compound	case	method	remark	result
adsorbed O atom on (CH3)3CN-precovered Mo(110), (CH3)3CN precoverage 2.9 × 10¹⁴ cm⁻²	1.75 nm² surface supercell	rev-vdW-DF2	-	q_ads (Bader) -1.10 e; work function change upon adsorption, ΔΦ 0.03 eV; maximum harmonic vibrational wavenumber of the adsorbate 488 cm-1
HCOO adsorbed on (0001)-oriented ruthenium after prior adsorption of 1.9 C₅H₅ groups per nm²	1.59 nm² surface supercell	rev-vdW-DF2	-	q_ads (Bader) -0.65 e; work function change upon adsorption, ΔΦ -0.09 eV; maximum harmonic vibrational wavenumber of the adsorbate 2921 cm-1
adsorbed N2O on CH3-terminated amorphous SiO2, with 4.1 CH3 per nm² bonded to surface Si	non-dissociative adsorption, θ = 0.69 nm⁻²	r2SCAN+rVV10	one small patch, and a learned potential made the glass	adsorbate net charge from Bader analysis -0.01 e; E_vac(after adsorption) − E_vac(before adsorption) 0.04 eV